Crystal  Symmetry  Case  Functional  Energy relative to the P63mc (form 1) structure [meV/atom]
wurtzite SiC  -  initialized in the wurtzite phase  DFT-PBE  3.53
6H-ZnS  P63mc  P63mc configuration 2 prior to optimization  DFT-PBE  -0.51